Simulation summary

We ran r2SCAN molecular dynamics on the recoil ejection of O from the surface of amorphous HfO2 with 6.7 OH per nm² (momentum imparted along the outward normal to O lying 3.17 Å below the uppermost atom and held to the surface by 3 O-Hf bonds, 1.19 nm² surface cell at 0 K) (remark: not checked against measurements; a learned potential made the glass) and found that its estimated residual outward kinetic energy of O after escape, for a recoil energy of 12.65 eV is 0.90 eV and its estimated residual outward kinetic energy of O after escape, for a recoil energy of 14.03 eV is 2.84 eV.